Computed values

Within r2SCAN, ZnIn2SnN4 (Pmn21) is found to have a calculated direct band gap of 0.27 eV.